* Al(CH3)2Cl* on Al/Cu-terminated η2-CuAl(001), Miller indices in the b < c < a setting: rev-vdW-DF2 shortest bond from adsorbate Al to surface Cu 2.37 Å, shortest bond from adsorbate Al to surface Al 2.70 Å, shortest bond from adsorbate C to surface Al 2.18 Å, shortest bond from adsorbate Cl to surface Al 2.38 Å, longest Al-C bond length within the adsorbate 2.19 Å, Al-Cl bond length within the adsorbate 2.37 Å